Cs2RbK2LiBi2 (space group R3m) | r²SCAN (remark: doubtful) | hole conductivity effective mass (directional harmonic mean) 1.278 m0